Computed values

[PBEsol] TiSiC2 [P3m1, trigonal], (0001) in-plane biaxial strain of -0.75%: lattice parameter along the a axis = 3.216 Å, unit cell dimension c = 5.109 Å, theoretical density = 3.627 g/cc, nearest-neighbor distance averaged over all atoms = 1.911 Å, minimum distance from Si to its nearest neighbors = 1.881 Å, distance from silicon to the furthest atom in its first coordination sphere = 1.923 Å
[PBE] intermetallic TiCo2Pd [P4mm, tetragonal] (remark: without LO-TO splitting): maximum zone-center phonon frequency (no LO-TO splitting) = 241 cm⁻¹
[PBE] lithium copper aluminum nitride (Li2CuAlN2) [Pmn21, orthorhombic]: V/N = 9.6 Å³ per atom
[r2SCANh] BiSbTe2 [P3m1, trigonal], (0001) in-plane biaxial strain of -2.4% (remark: doubtful: the gap is so narrow that the bands may be crossed or inverted): calculated Eg (direct) = 0.056 eV